DFT results

Formula & System & Method & Remark & Result \\
\hline
pristine Ru(0001) & surface Ru atom (bonded to H and 9 Ru, and to 2 C of the adsorbate; 0.2 Å above the adsorbate-free surface's top heavy atom) beside the adsorbed product of the step Et* → CH2=CH2* + H* (earlier: Et is adsorbed alone), coverage 0.99 per nm² & r2SCAN+rVV10 & the product may have lower forms & interatomic distance between bonded Ru and H atoms 1.87 Å; smallest bond length d(Ru–Ru) 2.65 Å; d_max(Ru–Ru) 2.80 Å; Ru(surface)-C(adsorbate) bond distance 2.18 Å \\
pristine RuAl (110) facet & surface Ru atom (bonded to H, 6 Al and 4 Ru; level with the adsorbate-free surface's top heavy atom) beside reacted SiH2 (split into SiH (on Ru) and H (on Ru)), coverage 1.00 per nm² & r2SCAN+rVV10 & other products may be lower & interatomic distance between bonded Ru and H atoms 1.87 Å; d_min(Ru–Al) 2.56 Å; longest Ru-Al bond distance 2.62 Å; smallest bond length d(Ru–Ru) 2.89 Å; d_max(Ru–Ru) 3.03 Å \\